Computed values

According to hybrid DFT (HSE06), matlockite-type CaHBr has an electronic permittivity of 3.68, a refractive index of 1.92, a birefringence of 0.023, a reflectance below the gap of 0.099 and an electronic polarisability of 6.51 Å³ per formula unit.